Simulation summary

Task: estimate the PBEsol result for Ag₂BaTe₂ (space group Pnma).
Answer: formation energy from the elements -0.78 eV per atom

Task: estimate the LDA result for the (100) surface of CdSnZn2Te4 (space group I-4) (9.8 Å film).
Answer: electron affinity (EA) 4.46 eV